Computed values

DFT-r2SCAN gives K3Na3SbAs2H3 in No. 146 an average ε_∞ of 4.777 and a static refractive index n(0) averaged over directions of 2.186.